First-principles data

Crystal; Symmetry; Theory; Result; experiment
Ce8Gd2O19; P-4m2; r2SCAN+U; "density 7.17 g/cm³; energy above competing phases 30 meV/atom"; -
defect chalcopyrite ZnGa2Te4; I-4; r2SCAN+rVV10; "density 5.64 g/cm³; energy above competing phases -17 meV/atom; cohesive energy 2.98 eV/atom"; density = 5.67 g/cm³ (defect chalcopyrite, structure uncertain)
CaAl2Se2S2; #66; r2SCAN; "density 3.16 g/cm³; energy above competing phases 15 meV/atom; cohesive energy 4.40 eV/atom"; -
SrMn4O8; #12; r2SCAN+U; "density 3.99 g/cm³; energy above competing phases 28 meV/atom"; -
AlSb2Se2Cl4; P-1; r2SCAN; "density 3.40 g/cm³; energy above competing phases -7 meV/atom; cohesive energy 3.18 eV/atom"; -
Ti6CN2; P42/mnm; r2SCAN; "density 4.82 g/cm³; energy above competing phases -3 meV/atom; cohesive energy 6.26 eV/atom; states at Fermi level 0.47 per eV per atom"; -
B1 rubidium bromide; -; r2SCAN; "density 3.31 g/cm³; energy above competing phases -310 meV/atom; cohesive energy 3.03 eV/atom"; density = 3.36 g/cm³, cohesive energy = 3.05 eV per atom
L12 MnPt3; Pm-3m; r2SCAN; "density 17.80 g/cm³; energy above competing phases -37 meV/atom; cohesive energy 5.58 eV/atom; states at Fermi level 0.72 per eV per atom"; -
Cd2SiTe4; #121; r2SCAN+rVV10; "density 5.34 g/cm³; energy above competing phases 12 meV/atom; cohesive energy 2.82 eV/atom"; -
ferberite (FeWO4); P2/c; r2SCAN+U+rVV10; "density 7.54 g/cm³; energy above competing phases -84 meV/atom"; density = 7.5 g/cm³ (ferberite, natural mineral)
ZnSnF6 (zinc hexafluorostannate); #225; r2SCAN; "density 3.94 g/cm³; cohesive energy 3.92 eV/atom"; -
Ti4NbIn3; #139; r2SCAN; "density 7.08 g/cm³; energy above competing phases 6 meV/atom; cohesive energy 4.28 eV/atom; states at Fermi level 0.48 per eV per atom"; -
Sr4V4O11; C2; r2SCAN+U+rVV10; "density 5.01 g/cm³; energy above competing phases 3 meV/atom"; -
Y3Al3V2O12; #230; r2SCAN+U; "density 4.70 g/cm³; energy above competing phases -4 meV/atom"; -
PrMgGa; #189; r2SCAN; "density 5.27 g/cm³; energy above competing phases -54 meV/atom; states at Fermi level 0.12 per eV per atom"; -
B8O; #8; r2SCAN; "density 2.57 g/cm³; energy above competing phases 20 meV/atom; cohesive energy 6.38 eV/atom"; -
Sc3Fe7B2; #194; r2SCAN; "density 5.96 g/cm³; energy above competing phases 49 meV/atom; cohesive energy 5.02 eV/atom; states at Fermi level 0.37 per eV per atom"; -
LiNiSnO4; Imma; r2SCAN+U; "density 5.36 g/cm³; energy above competing phases 40 meV/atom"; -
NdCoZn4; #187; r2SCAN; "density 7.75 g/cm³; energy above competing phases 71 meV/atom; states at Fermi level 0.46 per eV per atom"; -
Ba2RhGe; P21/m; r2SCAN; "density 5.94 g/cm³; energy above competing phases 68 meV/atom; cohesive energy 3.89 eV/atom; states at Fermi level 0.53 per eV per atom"; -
Fe21O23; #1; r2SCAN+U; "density 5.56 g/cm³; energy above competing phases 42 meV/atom"; -
TmMn4Si2; #65; r2SCAN; "density 6.94 g/cm³; energy above competing phases 31 meV/atom; states at Fermi level 0.33 per eV per atom"; -
GaSiO3; #162; r2SCAN+rVV10; "density 4.27 g/cm³; energy above competing phases 43 meV/atom; cohesive energy 5.79 eV/atom"; -
TiTe3 (titanium tritelluride); #11; optB86b-vdW; "density 6.66 g/cm³; energy above competing phases 24 meV/atom; states at Fermi level 0.39 per eV per atom"; -
Cs2Na4Zn2O5; #136; r2SCAN+rVV10; "density 4.32 g/cm³; energy above competing phases 41 meV/atom; cohesive energy 3.30 eV/atom"; -
bismuth ruthenate pyrochlore; -; r2SCAN; "density 8.82 g/cm³; energy above competing phases 8 meV/atom; cohesive energy 4.59 eV/atom; states at Fermi level 0.24 per eV per atom"; -
cubic Sc2O3; Ia-3; r2SCAN; "density 3.85 g/cm³; energy above competing phases -898 meV/atom; cohesive energy 7.17 eV/atom"; density = 3.86 g/cm³ (calculated theoretical (pore-free) density), cohesive energy = 7.07 eV per atom (heats of formation)
MgMnTe2; #115; r2SCAN+rVV10; "density 4.32 g/cm³; energy above competing phases 19 meV/atom; cohesive energy 3.35 eV/atom"; -
Ruddlesden–Popper Sr3Ti2O7; -; r2SCAN; "density 5.05 g/cm³; energy above competing phases -2 meV/atom; cohesive energy 6.28 eV/atom"; -
Tl4SeI2; #55; r2SCAN+rVV10; "density 7.20 g/cm³; energy above competing phases 58 meV/atom; cohesive energy 2.70 eV/atom"; -
NbCrCo; #38; r2SCAN; "density 8.45 g/cm³; energy above competing phases 121 meV/atom; cohesive energy 4.85 eV/atom; states at Fermi level 0.90 per eV per atom"; -
EuGe2-type calcium disilicide; -; r2SCAN; "density 2.49 g/cm³; energy above competing phases 20 meV/atom; cohesive energy 4.22 eV/atom; states at Fermi level 0.16 per eV per atom"; CaSi2 (R-3m): density = 2.5 g/cm³ (298 K)